First-principles data

At the r²SCAN+U level, Ba15Cu8VO24 (C2) shows an E_f of -2.21 eV per atom.

At the band alignment (HSE06, as a correction to r²SCAN+rVV10) level, the Hg2MgSe2S(1 0 0) surface (Cmc2_1) shows a height of the HSE06 conduction band edge above the water reduction level at pH 7 of -0.88 eV, a VBM offset below the O₂/H₂O redox level at pH 7 (HSE06) of 1.01 eV and a limiting overpotential available for splitting neutral water on the most stable crystal face at the HSE06 level of -0.88 eV.

At the r2SCAN level, CuPS (Pnma) shows an elongation of the equilibrium crystal shape of 1.07, a Wulff shape flatness of 1.099, a Wulff area fraction of the main facet family of 37 %, a mean surface energy of the equilibrium morphology of 0.51 J m-2, a formation energy of a 5-nanometer particle of -0.224 eV per atom and a sphericity of the Wulff shape of 0.89.

According to r2SCAN, ZnCoZr (Imma) has an E_f of -0.24 eV per atom.